Q: What does HISS+SOC give for C2P2O6Te2 (space group C2/c) (pressurized to 6 GPa)?
A: The electron effective mass is 1.35 mₑ.

Q: What does TM give for BeCaO2 (space group I-42d) (remark: doubtful)?
A: The electron effective mass is 2.56 mₑ.

Task: estimate the r2SCAN+rVV10 result for C16H20S2 (space group P-1).
Answer: electron effective mass 2.58 mₑ

Q: What does r2SCAN give for C8H8I4 (space group P2_1/c)?
A: The electron effective mass is 1.72 mₑ.

Q: What does r2SCAN give for Ga4Al2P3As3 (space group Pm) (+3.6% uniaxial strain along [100])?
A: The electron effective mass is 0.21 mₑ.

Task: estimate the LDA result for CdS (space group R3m).
Answer: electron effective mass 0.12 mₑ
In experiments on CdS (hexagonal, P63mc), the electron mass is 0.21 m_e.

Q: What does HSE06 give for ordered AlP0.2Sb0.8 (space group I-4) (remark: doubtful)?
A: The electron effective mass is 0.33 mₑ.

Task: estimate the LDA result for HfS3 (space group P2_1/m) (uniaxial strain ε = +1.5% along [100]).
Answer: electron effective mass 0.57 mₑ

Q: What does r2SCAN give for BaF2 (space group P63/mmc) (at 4 GPa)?
A: The electron effective mass is 0.58 mₑ.

Task: estimate the v2-sregTM result for NaAlS2 (space group R-3m).
Answer: electron effective mass 0.25 mₑ

Task: estimate the HLE17 result for BeZn5S5Se (space group P3m1).
Answer: electron effective mass 0.26 mₑ

Q: What does HSEsol give for C14H12N2S4 (space group P-1) (remark: doubtful)?
A: The electron effective mass is 1.91 mₑ.